{"compound": "aluminum trifluoride (AlF3)", "system": "fluorine recoil atom, α-AlF3, CN = 2 (Al), 176 atoms, 0 K, knock-on along the Miller–Bravais direction [0.86 0.14 -1 0.32], 29° from the closest bond, miss distance 0.9 Å to the Al atom 1.6 Å in front, one MD run with 29.7 eV PKA energy", "method": "RPBE on r2SCAN geometries", "remark": "not checked against measurements", "max. PE over trajectory frames (perfect lattice taken as zero) [eV]": 19.29}